Calculated properties

Crystal & System & Theory & Remark & Infrared band strength per cell for out-of-plane polarisation [km/mol] \\
\hline
hydroxylated α-cristobalite SiO2(101) (single silanols, 4.9 OH/nm²) & band of the Si-O stretch of OH bonded to Si (mixed with the motion of the slab's own bonds; the higher in wavenumber of 2 such; one mode per cell) at the reacting site before the step O-HfI3* + H2O → O-HfI2(OH)* + HI (earlier: HfI4 binds at O-H and loses I as HI), computational cell 1.6 nm² in area & PBEsol & not checked against measurements & 0.1 \\